Task: estimate the HSE06 result for Br3ClGeK2 (Immm).
Answer: wavenumber of the lowest-lying optical phonon at the Brillouin zone centre (negative if imaginary) -117.9 cm⁻¹

Task: estimate the r²SCAN result for Ba4OP (P2/m).
Answer: O-site bond length averaged over the 6 nearest neighbours 2.863 Å

Task: estimate the mBEEF result for BeCd2S3SeZn (Pm).
Answer: V/N 21.9 Å³ per atom

Q: What does PBEsol+SOC give for Ge4SSeTe2 (R-3m) (remark: doubtful: it includes the strain energy of another functional's geometry)?
A: The ΔHf is -0.16 eV/atom.